Task: estimate the MACE-MPA-0 (machine-learned potential) result for rhombohedral TaIrCoAl (R3m) (-2% biaxial strain parallel to (110)).
Answer: V/N 14 A^3/atom